Calculated properties

Within GFN1-xTB (tight binding), 3C-silicon carbide (space group #216) ((110) biaxial strain, ε_∥ = +3%, ε_⊥ = 0) is found to have a strain energy per atom of 30.45 meV/atom and a mean in-plane stress σ_∥ (positive = tensile) of 13.54 GPa.